Q: What does r2SCAN+D3(BJ) give for Na2La2AsCl5 in I4/mmm?
A: The energy of formation is -2.12 eV/atom.

Task: estimate the HSE06 result for TlUF6 in R-3, no. 148.
Answer: energy of formation -3.43 eV/atom

Q: What does HISS give for Ti2Fe2Ir2SnAl in P-4m2, no. 115?
A: The theoretical band gap is 0.00 eV.

Q: What does N12 give for ordered Cd0.5Zn0.25Hg0.25Te in Pmm2, no. 25 (remark: doubtful: the gap is so narrow that the bands may be inverted)?
A: The hole mass (harmonic mean over directions) is 0.080 m_e.

Q: What does PBEsol give for Cr4Co8Sn3Si in R-3m (remark: doubtful: the average over energy may be far from the value at the Fermi level itself, and can even change the other way)?
A: The spin polarisation near the Fermi level is 72.35 %.

Q: What does MACE-MPA-0 (machine-learned potential) give for Ti5CrMn6 in Immm, no. 71 ([010] axis strained uniaxially by -1.5%)?
A: The energy relative to the unstrained cell is 2.554 meV/atom and the uniaxial stress, positive in tension is -4.213 GPa.

Q: What does r2SCAN+SOC give for La3AsS in P21/m, no. 11 (remark: doubtful: it includes the strain energy of another functional's geometry)?
A: The energy of formation is -1.63 eV/atom.

Q: What does r2SCAN give for Ti3N4 in Pnma, no. 62?
A: The volume is 10.0 Å³/atom.